First-principles data

optB88-vdW//rev-vdW-DF2 predicts that O* + HBr* → Br* + OH* on W(110) (remark: not checked against measurements) has an energy of reaction with all species adsorbed separately of -1.17 eV.